Simulation summary

| crystal | symmetry | case | theory | remark | result |
|---|---|---|---|---|---|
| Ca1 Hf1 Ir2 Zr1 | I4̄m2 | - | DFT-HSE06 | - | density of states within about 0.4 eV of the Fermi energy 0.504 states/eV per atom |
| Ga1 Pt1 Zr4 | I422 | - | DFT-HSE06 | - | density of states within about 0.2 eV of the Fermi energy 0.822 states/eV per atom |
| In1 Mg5 Rh4 | P4/mmm | - | DFT-r2SCAN | - | lattice parameter a 3.140 angstrom; lattice parameter c 16.37 angstrom |
| Hf2 Pd6 Ti1 Zr3 | Cmmm | - | DFT (LDA) | doubtful: it includes the strain energy of another functional's geometry | energy relative to the composition-weighted average of ZrTiPd₂ and ZrHfPd₂ in their P4/mmm forms 2.971 meV atom⁻¹ |
| C1 Ge5 Si2 | Pm | P_{Ge} (site 3 of 5), substituted fraction x = 1/20 | DFT-HSE06 | - | density of states within about 0.4 eV of the Fermi energy 0.075 states/eV per atom |
| Ge1 S1 | Amm2 | neutral Hᵢ, 24-atom cell, Ge-rich growth conditions | DFT-r2SCAN | doubtful: it includes the strain energy of another functional's geometry | defect formation enthalpy ΔHf 0.8 eV |
| Fe1 Ni3 | P4/mmm | (110) facet, d_slab = 7.0 Å | DFT-PBEsol | - | net magnetic moment μ 1.2 μB per atom |
| La2 O2 Pd1 | I4/mmm | (100) facet, d_slab = 7.9 Å | AM05 | - | IP 2.2 eV |
| Ag1 La1 Mg1 Y1 | P4mm | - | vdW-DF-C09 | - | density of states within about 0.2 eV of the Fermi energy 1.032 states/eV per atom; Fermi velocity averaged over the Fermi surface 2.561 10⁵ m/s |
| Ge1 Pd1 S1 | Pca2₁ | As_{Ge}, substituted fraction x = 1/8 | SCAN+rVV10 | - | calculated energy gap between occupied and unoccupied states 0.000 eV |
| Fe2 In3 Sr1 | Cmcm | Cu_{Fe}, substituted fraction x = 1/8 | r2SCAN+rVV10 | not the ground state | ΔE_sub -0.6 eV |
| Ge1 Se3 Sr1 | C2/m | (001) facet, d_slab = 18.8 Å | DFT-PBEsol | - | EA 3.8 eV |
| Mg1 Pb1 S3 Sn1 | P3m1 | - | DFT-PBEsol | - | K0 65 GPa |
| Ag1 Ni1 Pt2 | R3̄m | (112̄0) facet, d_slab = 8.2 Å | HISS | - | density of states within about 0.2 eV of the Fermi energy 0.220 states/eV per atom; spin polarization near the Fermi level -34.77 %; maximum local spin moment 1.521 μB |
| Bi2Sb4S4Te5 | Cm | sheet, 2 layers | r2SCAN+rVV10 | - | electron band mass 0.14 m0 |
| Ba5SrO6 | C2/m | - | r2SCAN+D3(BJ)-ATM | - | E_form -2.8 eV atom⁻¹ |
| Cr1 N5 Ti2 Zr2 | I4/mmm | (110) facet, d_slab = 6.6 Å | MACE-MPA-0 (machine-learned potential) | - | specific surface energy 1.3 J m⁻² |
| Cu1 S1 | F4̄3m | - | HISS | - | calculated Eg 0.0 eV |
| B2 V2 Zr1 | I4/mmm | (100) facet, d_slab = 10.2 Å | mBEEF | - | electron work function 4.3 eV |
| H1 La1 O1 | F4̄3m | - | DFT-PBEsol | - | calculated Eg 3.4 eV |
| Bi2 Ti1 | I4/mcm | - | DFT-r2SCAN | - | density of states within about 0.2 eV of the Fermi energy 0.515 states/eV per atom |
| Tl2ReBr6 | C2/m | sheet, 1 layer | r2SCAN+rVV10 | not the ground state | average distance from each atom to its closest neighbor 2.683 angstrom; separation of the outermost nuclei along the surface normal 2.925 angstrom; lattice parameter a 7.257 angstrom |
| Hf4Co7Ge6 | Im-3m | - | DFT (LDA) | - | density of states within about 0.4 eV of the Fermi energy 0.519 states/eV per atom |
| alpha-Mg₂C₃ | - | Y_{Mg}, substituted fraction x = 1/16 | DFT-HSE06 | - | calculated widest band gap in the vicinity of the Fermi level 2.056 eV; calculated energy gap between occupied and unoccupied states 0.000 eV |